DFT results

According to HSE06 on r2SCAN+rVV10 geometries, a free-standing (001) film of 8 cation layers cut from polar orthorhombic (Pca21) HfO2 (polar axis c, with 2 H2O taken up on each face per 26 Å² cell, faces named by its polarization as cut) (remark: not checked against measurements; the film left that phase as it relaxed, and what it became depends on the search) has a slab energy in excess of the bulk crystal and free H2O at 0 K, divided by the total area of both surfaces of -0.186 J/m² and an energy with respect to the bulk monoclinic (P21/c) phase and isolated H2O at 0 K of 34.5 meV per cation.

According to PBE0-D3(BJ), the gas-phase reaction GeCpMe3 → GeMe3 + Cp has a closest Ge···C distance to the leaving ligand in the undissociated reactant of 2.011 Å, a d_max(Ge-C) to the leaving ligand in the reactant of 3.609 Å, a Wiberg-Mayer bond order to the leaving group (total) of 0.87, a relaxed bond force constant k_relaxed for the bond that dissociates of 188 N/m, a Σq_Bader over the atoms of the leaving ligand, reactant state of -0.45 e and a non-ZPE-corrected dissociation energy to fragments in their unrelaxed geometries of 331 kJ mol⁻¹.

At the DFT (r2SCAN) level, an O atom (bonded to 1 In and 3 Zn; 3.58 Å from the defect) at an O vacancy (charge +2; the missing O was bonded to 4 Zn; nearest metals Zn at 2.4 Å, Zn at 2.5 Å, Zn at 2.5 Å, Zn at 2.6 Å and Zn at 2.8 Å) in amorphous ternary oxide containing indium and zinc in a mole ratio of 1 to 3 (remark: not checked against measurements; a learned potential made the glass; without the cell's charged background, about 0.2 eV higher per unit of positive charge; with the core hole its sign may differ) shows an O 1s BE shift (initial state only) vs. mean O BE of the defect-free film of 0.06 eV and a defect-induced initial-state shift in the O 1s binding energy of the same atom of 0.29 eV.

According to ωB97X-V, the oxidative addition Ru(C6H6)(g) + Si2H6(g) → Ru(C6H6)(SiH3)2(g) has a Hirshfeld charge q_Ru in reactant 1 of 0.20 e.